Computed values

[harmonic transition-state theory on RPBE//rev-vdW-DF2] (CH3)2NNH2* → CH3N(CH2)NH2* + H* on ethylbenzene-precovered Mo(110) (1.7 molecules/nm²), 1.75 nm² cell, PhEt: ethylbenzene (remark: the search may have missed a lower arrangement of the layer; any barrier to entering the layer is left out; may be too fast, as any rise to the separated fragments isn't counted): log10 of the probability of reaction per impinging gas molecule at 300 °C, provided the layer does not block it = -9.7